Simulation summary

CaSbSr (No. 139), (100) slab, 7.2 Å film by MACE-MPA-0 (machine-learned potential) => E_surf 0.6 J/m^2
Ir4Rh3 (No. 139), (101) slab, 8.0 Å film by DFT (LDA) (remark: doubtful: it includes the strain energy of another functional's geometry) => E_surf 3.7 J/m^2